Computed values

Q: What does HSE06-D3(BJ)//r²SCAN+rVV10 give for the etch step (*O)2TiF2 + HCl(g) → (*O)TiClF2 + *OH (HCl breaking the Ti-O back bond; once the site has reacted with 1 HF; Ti in place of the reacting Si atom; the site also has a dative bond to *OH) on single-silanol-terminated (101) surface of α-cristobalite SiO₂ with a hydroxyl density of 4.9 nm⁻² (simulation cell of 1.63 nm²) (remark: r2SCAN+rVV10 missed its lab check on barriers)?
A: The activation energy from the adsorbed state is 0.59 eV, the transition-state energy relative to the separated reactants is 0.25 eV and the energy barrier for the reverse reaction, starting from an intermediate is 0.35 eV.